* Zn2BeTe3 in P3m1: evGW@r2SCAN calculated electronic band gap 3.08 eV
* LuY2Mg3 in P4/mmm: DFT-PBEsol lowest Γ-point phonon frequency excluding acoustic modes (imaginary reported as negative) 76.87 cm-1
* CeLiGe in P63/mmc: DFT-PBEsol ρ 5.977 g/cm³, average nearest-neighbor distance 2.772 Å, a-axis length 4.495 Å, lattice parameter c 6.978 Å, mean bond length between the Li site and its 3 nearest neighbours 2.595 Å
* PtB in P63/mmc: rev-vdW-DF2 ΔHf 0.09 eV/atom
* AlHf3N2 in Immm: HISS+SOC density of states within about 0.2 eV of the Fermi energy 0.230 states/eV per atom
* LiLu2RuO6 in P21/c, on the lattice of LiLa2RuO6: DFT-HSE06 average nearest-neighbor distance 2.038 Å, mean bond length between the Lu site and its 8 nearest neighbours 2.481 Å
* InAg2BS4 in I-4, +3% equibiaxial strain in (001): WC volume 19.9 Å3/atom
* Bi2In2Se5 in P-3m1, -3% equibiaxial strain in (0001): HSE06+D3(BJ) E_strained − E_unstrained 13.60 meV per atom, average in-plane stress (tensile positive) -3.232 GPa